Tl2Mn(SO4)2·6H2O (P21/c): calculated and measured properties

Density: experiment: 3.685 g/cm³ (Tutton salt (schönite type), single crystal, 293 K) | calculated: r2SCAN+U+rVV10 3.8 g/cm³